Calculated properties

According to rVV10, In₂ScAg₃Se₆ (C2/m, monoclinic) (remark: doubtful: it includes the strain energy of another functional's geometry) has a formation energy referenced to the R3̄m phases of AgScSe₂ and AgInSe₂ of 16.73 meV/atom.